Calculated properties

the calcium cobalt silicide CaCo3Si7 (R-3c) was studied in r2SCAN, where its bulk modulus B equals 153 GPa.